Simulation summary

cubic Y₂O₃ (Ia-3), Si_Y–Ge_Y center, -2 charge state, on the yttrium site with 6 oxygen neighbors between 2.25 and 2.33 Å by r2SCAN meta-GGA (remark: such values missed their lab check, which had only other elements) → initial-state ΔEB(Y 3d), defective minus perfect crystal, for a single atom 3.2 Å from the defect centre (lower signed value of 2 site types there) -0.31 eV, initial-state ΔEB(Y 3d) w.r.t. perfect crystal (one atom at r = 3.2 Å from defect center, higher-valued of 2 site types at this r) -0.06 eV, initial-state Y 3d BE shift vs. pristine bulk (one atom, 4.7 Å from defect center) -0.87 eV, initial-state Y 3d BE shift vs. pristine bulk (one atom, 5.1 Å from defect center) -0.77 eV